When NbGaPd₂ (F222, No. 22) is calculated with PBEsol, the volume per atom is 15 Å³/atom. We ran MACE-MPA-0+D3(BJ) (machine-learned potential) on Al₃As₂Sb (Imm2, No. 44) and found that its G_VRH is 31.34 GPa, its Hill Young's modulus EH is 82.83 GPa, its VRH Poisson's ratio is 0.321, its HV (empirical estimate) is 4.732 GPa, its speed of sound (longitudinal, polycrystalline) is 5.461 km s⁻¹ and its speed of sound (shear waves, polycrystal) is 2.802 km s⁻¹. We ran PET-OMat-S (machine-learned potential) on Cu₂ZnCdV₂O₈ (C2/m, No. 12) (ε_biax = +3% in the (001) plane) and found that its volume per atom is 13 Å³/atom. When Cs2Cu2SSe (Amm2) is calculated with r2SCAN, the volume per atom is 35 Å³/atom. We ran r2SCAN on OsSi₄P₄ (P1, No. 1) (remark: without LO-TO splitting) and found that its highest Γ-point phonon frequency is 529 cm⁻¹. When MgCd₂Hg₂O₅ (P1, No. 1) is calculated with PBEsol, the G_VRH is 13.29 GPa, the Hill Young's modulus EH is 38.21 GPa, the highest phonon frequency at q = 0 for the cell used in the calculation is 507.7 cm⁻¹, the VRH Poisson's ratio is 0.438, the speed of sound (longitudinal, polycrystalline) is 3.932 km s⁻¹ and the speed of sound (shear waves, polycrystal) is 1.310 km s⁻¹. We ran r2SCAN on CaAg₃Zn₂ (Cmmm, No. 65) and found that its volume per atom is 19 Å³/atom. When MgPb₄Te₂S₂Se (C2/m, No. 12) is calculated with r2SCAN, the direction-averaged hole mass mh (harmonic mean) is 0.191 m₀ and the highest phonon frequency at q = 0 for the cell used in the calculation is 235.4 cm⁻¹. When NaAcPb2Se4 (I4/mmm) is calculated with r2SCAN, the electron effective mass m* is 0.17 m₀. We ran HSE06 on Sr2CoZnO2Se2 (P3m1) (remark: not the ground state) and found that its net magnetic moment μ is 0.4 μB per atom. We ran r2SCAN on Ta₂Mn₃Si (R3̄m, No. 166) and found that its theoretical density is 11.45 g/cm^3, its mean nearest-neighbour distance is 2.556 angstrom, its lattice parameter a is 4.858 angstrom, its cell length c is 11.80 angstrom and its Ta-site bond length averaged over the 16 nearest neighbours is 2.872 angstrom. When Ca₃AsBrCl₂ (P4/mmm, No. 123) is calculated with GAM (remark: doubtful), the double refraction (ne − no) is -0.058.